Calculated properties

| compound | symmetry | theory | remark | result | experimental value |
|---|---|---|---|---|---|
| tetragonal AsFeO6V | #102 | r²SCAN+U | - | gap slope with pressure 3.6 meV/GPa; theoretical gap slope with log volume -0.85 eV; theoretical least direct gap slope with log volume -0.83 eV; log moment slope with log volume 0.19; hydrostatic bulk modulus 237 GPa | - |
| orthorhombic FeO6Y3 | #36 | r²SCAN+U | - | gap slope with pressure -7.2 meV/GPa; theoretical gap slope with log volume 1.07 eV; theoretical least direct gap slope with log volume 0.71 eV; log moment slope with log volume 0.01; hydrostatic bulk modulus 147 GPa | - |
| hexagonal AgCr2CuO4 | #187 | r²SCAN+U | - | gap slope with pressure 11.0 meV/GPa; theoretical gap slope with log volume -1.72 eV; theoretical least direct gap slope with log volume -2.59 eV; log moment slope with log volume 0.25; hydrostatic bulk modulus 157 GPa | - |
| triclinic Sc(NO3)2(OH)·3H2O | #2 | r²SCAN+rVV10 | - | gap slope with pressure -34.1 meV/GPa; theoretical gap slope with log volume 0.58 eV; theoretical least direct gap slope with log volume 0.12 eV; hydrostatic bulk modulus 17.0 GPa | - |
| orthorhombic CrOS6Y4 | #31 | r2SCAN | - | gap slope with pressure -23.2 meV/GPa; theoretical gap slope with log volume 1.98 eV; theoretical least direct gap slope with log volume 1.26 eV; log moment slope with log volume 0.21; hydrostatic bulk modulus 85.0 GPa | - |
| ilmenite cadmium metastannate | - | r2SCAN | - | gap slope with pressure 34.0 meV/GPa; theoretical gap slope with log volume -5.01 eV; theoretical least direct gap slope with log volume -4.94 eV; hydrostatic bulk modulus 147 GPa | CdSnO3 (phase not stated): bulk modulus 185 GPa |
| hexagonal LaN3Zn3 | #194 | r2SCAN | - | gap slope with pressure 18.7 meV/GPa; theoretical gap slope with log volume -2.57 eV; theoretical least direct gap slope with log volume -2.57 eV; hydrostatic bulk modulus 137 GPa | - |
| monoclinic Mg2MnNb2O8 | #15 | r²SCAN+U | - | gap slope with pressure -39.3 meV/GPa; theoretical gap slope with log volume 5.56 eV; theoretical least direct gap slope with log volume 5.54 eV; log moment slope with log volume 0.12; hydrostatic bulk modulus 141 GPa | - |
| rhombohedral cobalt zirconium hexafluoride | #148 | r²SCAN+U | - | gap slope with pressure 32.4 meV/GPa; theoretical gap slope with log volume -0.24 eV; theoretical least direct gap slope with log volume 0.22 eV; log moment slope with log volume 0.00; hydrostatic bulk modulus 7.6 GPa | - |
| CoP2O6 | C2/c | r²SCAN+U | - | gap slope with pressure -19.1 meV/GPa; theoretical gap slope with log volume 1.29 eV; theoretical least direct gap slope with log volume 1.25 eV; log moment slope with log volume 0.01; hydrostatic bulk modulus 67.9 GPa | - |
| SrCuAs2O7 | P21/c | r2SCAN | - | gap slope with pressure -4.5 meV/GPa; theoretical gap slope with log volume 0.28 eV; theoretical least direct gap slope with log volume 0.28 eV; log moment slope with log volume -0.01; hydrostatic bulk modulus 62.7 GPa | - |
| tetragonal LaO4RbTi | #129 | r2SCAN | - | gap slope with pressure 17.2 meV/GPa; theoretical gap slope with log volume -1.44 eV; theoretical least direct gap slope with log volume -1.63 eV; hydrostatic bulk modulus 84.2 GPa | - |
| cubic CrSbSe | #198 | r2SCAN | - | gap slope with pressure 29.8 meV/GPa; theoretical gap slope with log volume -2.22 eV; theoretical least direct gap slope with log volume -1.55 eV; log moment slope with log volume 0.57; hydrostatic bulk modulus 74.7 GPa | - |
| tetragonal CuF2O2Sr2 | #139 | r2SCAN | - | gap slope with pressure 2.5 meV/GPa; theoretical gap slope with log volume -0.25 eV; theoretical least direct gap slope with log volume -1.47 eV; log moment slope with log volume 0.13; hydrostatic bulk modulus 101 GPa | - |
| monoclinic ordered CaW0.5Mo0.5O3 | #12 | r²SCAN+U | - | gap slope with pressure -8.2 meV/GPa; theoretical gap slope with log volume 1.42 eV; theoretical least direct gap slope with log volume 1.00 eV; log moment slope with log volume 0.37; hydrostatic bulk modulus 174 GPa | - |
| monoclinic LaB3O6 (lanthanum metaborate) | #14 | r2SCAN | - | gap slope with pressure 42.6 meV/GPa; theoretical gap slope with log volume -7.81 eV; theoretical least direct gap slope with log volume -7.81 eV; hydrostatic bulk modulus 183 GPa | - |
| tetragonal AgAlCl4 (silver tetrachloroaluminate) | #82 | r²SCAN+rVV10 | - | gap slope with pressure -39.1 meV/GPa; theoretical gap slope with log volume 0.51 eV; theoretical least direct gap slope with log volume 0.44 eV; hydrostatic bulk modulus 13.1 GPa | - |
| YCl3 | C2/m | r²SCAN+rVV10 | - | gap slope with pressure -323 meV/GPa; theoretical gap slope with log volume 3.84 eV; theoretical least direct gap slope with log volume 3.56 eV; hydrostatic bulk modulus 11.9 GPa | - |
| wurtzite manganese monoxide | - | r²SCAN+U | - | gap slope with pressure -2.3 meV/GPa; theoretical gap slope with log volume 0.27 eV; theoretical least direct gap slope with log volume 0.31 eV; log moment slope with log volume 0.16; hydrostatic bulk modulus 116 GPa | MnO (cubic, Fm-3m): bulk modulus 154 GPa (polycrystal, 293 K) |
| Na4SiO4 | P-1 | r2SCAN | - | gap slope with pressure 69.5 meV/GPa; theoretical gap slope with log volume -4.48 eV; theoretical least direct gap slope with log volume -4.56 eV; hydrostatic bulk modulus 64.4 GPa | - |
| monoclinic CsHMoO9P2 | #14 | r2SCAN | - | gap slope with pressure 54.4 meV/GPa; theoretical gap slope with log volume -0.91 eV; theoretical least direct gap slope with log volume -1.38 eV; hydrostatic bulk modulus 16.6 GPa | - |
| orthorhombic CaMo2O9P2 | #62 | r²SCAN+U | - | gap slope with pressure 9.6 meV/GPa; theoretical gap slope with log volume -0.84 eV; theoretical least direct gap slope with log volume -0.84 eV; log moment slope with log volume 0.05; hydrostatic bulk modulus 87.3 GPa | - |
| CsHoS2 | R-3m | r²SCAN+rVV10 | 4f levels left out | gap slope with pressure -42.7 meV/GPa; theoretical gap slope with log volume 2.09 eV; theoretical least direct gap slope with log volume 1.59 eV; hydrostatic bulk modulus 48.9 GPa | - |
| CuCoPtS4 | Imma | r2SCAN | - | gap slope with pressure 2.4 meV/GPa; theoretical gap slope with log volume -0.29 eV; theoretical least direct gap slope with log volume -1.19 eV; hydrostatic bulk modulus 119 GPa | - |